HSE06-D3(BJ)//r²SCAN+rVV10 with a ωB97M-V cluster correction predicts that the reaction SbH3(g) → SbH2* + H* (dissociative adsorption) at the two atoms of one dimer (bare Ge and bare Ge) on otherwise Cl-saturated Ge(001)(2×1) (2.56 nm² supercell) (remark: r2SCAN+rVV10 missed its lab check on barriers) has an activation barrier (from the adsorbed state) of 1.10 eV, a transition-state energy (relative to the separated reactants) of -0.31 eV and a reverse barrier of 1.97 eV.

PBEsol on r²SCAN geometries gives vacancy-mediated migration of Sc in hexagonal TaN (tantalum nitride) (P-6m2) (substituting for Ta, as a complex with a vacant Ta site) (remark: not checked against measurements) a solute-vacancy binding energy (positive if they attract) of 0.53 eV.

PBEsol on rescaled r²SCAN geometries predicts that cleavage through a sheet of Te on N sites in the (10-10) plane of AlN (P63mc) (wurtzite structure, 1.62 Te per nm² or 1 per 4 primitive cells of the plane, neutral cell, cut between atomic planes 1.79 Å apart, with Al and N outermost on both sides) (remark: not checked against measurements) has a change in the rigid work of separation per Te atom (from the pure crystal's) of -4.68 eV, a peak traction (in rigid separation, estimated at r2SCAN's peak opening) of 35.8 GPa and a relative change in the peak traction (from the pure crystal's, estimated at r2SCAN's peak opening) of -15.1 %.

optB88-vdW//rev-vdW-DF2 gives the reaction Mo(PF3)6* → Mo(PF3)5* + PF3* on Mo(110) precovered with 4.6 N per nm² (1.75 nm² cell) (remark: the same calculation in rev-vdW-DF2 missed its lab check on clean surfaces' barriers; the layer rearranges into a higher form than its reference, and a lower one may exist; the search may have missed a lower arrangement of the layer; only an estimate, as no saddle converged) an activation barrier from the adsorbed reactant of 2.00 eV and an energy of the transition state relative to the gas-phase reactant of 1.19 eV.